At the B3LYP-D4/C-PCM with no outer waters level, aqueous [Fe(C2H4N4)(OH)(H2O)4]²⁺ (octahedral, sextet, ligand bound by 1 ring N, protonated at ring N; ligand, in any protonation state: 3-amino-1,2,4-triazole) shows a bond length from Fe to the ligand's ring N of 2.056 Å, a bond length from Fe to hydroxide of 1.844 Å, a shortest bond length from Fe to water of 2.118 Å and a longest bond length from Fe to water of 2.157 Å.
At the B3LYP-D4/C-PCM with no outer waters level, the aqueous species Fe(C2H2N3)(H2O)5⁺ (octahedral, quintet, ligand bound by 1 ring N; ligand, in any protonation state: 1,2,4-triazole) shows a bond length from Fe to the ligand's ring N of 2.089 Å, a shortest bond length from Fe to water of 2.169 Å and a longest bond length from Fe to water of 2.224 Å.
According to B3LYP-D4/C-PCM with no outer waters, aqueous [Fe(C3H4N2)(OH)(H2O)4]²⁺ (octahedral, sextet, ligand bound by 1 ring N, protonated at ring N; ligand, in any protonation state: imidazole) has a bond length from Fe to the ligand's ring N of 2.065 Å, a bond length from Fe to hydroxide of 1.834 Å, a shortest bond length from Fe to water of 2.103 Å and a longest bond length from Fe to water of 2.167 Å.